Computed values

PET-OMAD-S (machine-learned potential) predicts that Mg5CdSe6 (P31m) has a mean atomic volume of 26.5 Å³ per atom.